First-principles data

InGaZnO4 (amorphous, low density, 5.53 g/cm³), O atom (bonded to 3 In; 3.32 Å from the defect) at an O vacancy (charge 0; the missing O was bonded to 4 In; nearest metals In at 2.0 Å, In at 2.1 Å, In at 2.5 Å, In at 2.5 Å and Ga at 3.5 Å) | DFT (r2SCAN) (remark: such values missed their lab check; a learned potential made the glass) | ¹⁷O quadrupole coupling constant (C_Q) 5.16 MHz | EFG asymmetry parameter η 0.40